Calculated properties

Q: What does r2SCAN ΔSCF on r2SCAN+rVV10 geometries give for a C atom (bonded to 3 H and C) of intact adsorbed butanal on (110) surface of molybdenum with a 2×1 superstructure of oxygen in threefold hollows at half-monolayer coverage (coverage 0.89 per nm²) (remark: not checked against measurements)?
A: The initial-state part of the C 1s shift (relative to C bonded to 3 H and C in gaseous butanal, after adding the adsorbate-free surface's work function) is 0.28 eV.

Q: What does r2SCAN ΔSCF give for a C_Al-Si_Al pair in alpha-aluminum(III) oxide (R-3c) (charge +2, atom: C with 3 O at 1.30 Å, part of the defect) (remark: such values missed their lab check)?
A: The initial-state part of the C 1s shift (relative to C on Al's site at charge +1) is 0.32 eV.

Task: estimate the r2SCAN ΔSCF on r2SCAN+rVV10 geometries result for a C atom (in C5H9N2, which has no bond to the surface; bonded to H and 2 N) of reacted 1,3-dimethylimidazol-2-ylidene (turned into C5H9N2 (with H from the slab, with no bond to the surface)) on Si0.5Ge0.5(100)-2×1 with 1 ML of H (one on every dimer atom) (coverage 0.82 per nm²) (remark: not checked against measurements; one random arrangement of the alloy; other products may be lower).
Answer: initial-state part of the C 1s shift (relative to C bonded to 2 N in gaseous IMe) 3.31 eV

Q: What does r2SCAN ΔSCF on r2SCAN+rVV10 geometries give for a C atom (in C4H12NSi; bonded to 3 H and N; one of 2 alike) of the adsorbed product of the step SiMe2(NMe2)2 → SiMe2(NMe2)* + NMe2* on bare TiN(100) surface (coverage 0.86 per nm²) (remark: not checked against measurements; the product may have lower forms)?
A: The initial-state part of the C 1s shift (relative to C bonded to 3 H and N in gaseous SiMe2(NMe2)2, after adding the adsorbate-free surface's work function) is 0.15 eV.

Task: estimate the r2SCAN ΔSCF on r2SCAN+rVV10 geometries result for a C atom (in C2HO3Ru; bonded to O and Ru; one of 2 alike) of the adsorbed product of the step O-Ru(C5H5)(CO)2* + H2O → O-Ru(OH)(CO)2* + CpH (earlier: RuCpEt(CO)2 binds at O-H and loses Et as C2H6) on SiO2(101) (α-cristobalite, single SiOH: 4.9 nm⁻²) (coverage 0.61 per nm²) (remark: not checked against measurements; the product may have lower forms).
Answer: initial-state part of the C 1s shift (relative to C bonded to O and Ru in gaseous RuCpEt(CO)2) 1.59 eV

Task: estimate the r2SCAN ΔSCF on r2SCAN+rVV10 geometries result for a C atom (in C8H13Pt; bonded to 3 H and C) of reacted Pt(MeCp)Me3 (split into C8H13Pt (on Si) and CH3 (on Si)) on clean NiSi(010) surface (indexed in Pnma with b as the shortest axis) (coverage 0.89 per nm²) (remark: not checked against measurements; the thin slab distorts; the surface is metastable, as it has a lower form; other products may be lower).
Answer: initial-state part of the C 1s shift (relative to C bonded to 3 H and C in gaseous Pt(MeCp)Me3, after adding the adsorbate-free surface's work function) 1.04 eV

Q: What does r2SCAN ΔSCF give for Si on C's site next to interstitial C in 4H-SiC (P63mc) (4H polytype, charge 0, on the C site with 4 Si at 1.89 Å, atom: C with 1 C at 1.49 Å and 3 Si at 1.77 to 1.86 Å, part of the defect) (remark: such values missed their lab check)?
A: The initial-state part of the C 1s shift (relative to the mean over C's sites in the perfect crystal) is -0.24 eV.

Task: estimate the r2SCAN ΔSCF on r2SCAN+rVV10 geometries result for a C atom (in C2H3O2; bonded to 2 O and C) of reacted acetic acid (split into C2H3O2 (on Mg) and H (on O)) on bare MgO(100) surface (coverage 0.71 per nm²) (remark: not checked against measurements; other products may be lower).
Answer: initial-state part of the C 1s shift (relative to C bonded to 2 O and C in gaseous AcOH) -0.87 eV